Simulation summary

[HSE06] Zn4BeS5 (I-4): E_f = -1.00 eV per atom
[r2SCAN+rVV10] chalcopyrite MgGeP2: E_f = -0.39 eV per atom
[r²SCAN] Ca5Si2N6 (C2/c): calculated band-gap energy = 2.67 eV
[AMSET (on r2SCAN's bands)] Mg2ZnTe3 (#9), wavelength: 355, thickness: 2000, diameter: 80, bias: 5, gap: HSE06, bands: semilocal, hole mobility: 270, shift: 0.58 (remark: with an input set by hand): electron mobility in the photodiode = 273.7 cm² V⁻¹ s⁻¹
[the bands' velocities (r2SCAN, with PBEsol's spin-orbit correction)] Ti2TaAlC2 (#194): unscreened free-carrier plasma energy (r2SCAN meta-GGA, any SOC correction included) = 2.84 eV
[r2SCAN+rVV10] KBaCu2Te4 (#107), (112) surface plane: surface formation energy = 0.46 J m⁻²
[Boltzmann equation in r2SCAN] BaZn2O3 (#71): relative coherence contribution to the lattice thermal conductivity at 300 K (BTE, r2SCAN) = 9.90 %, lattice thermal conductivity anisotropy ratio κ_max/κ_min at 300 K (BTE, r2SCAN) = 1.10, r2SCAN BTE phonon thermal conductivity κ_ph in the direction of poorest heat conduction at 300 K = 3.90 W m⁻¹ K⁻¹, mean phonon Γ/ω (r2SCAN, 300 K) = 4.8 %, isotropic average of the lattice thermal conductivity at 300 K at the r2SCAN level = 4.07 W m⁻¹ K⁻¹
[DD-RSH-CAM with spin-orbit coupling] InGeTe3 (P-31m): calculated band-gap energy = 0.87 eV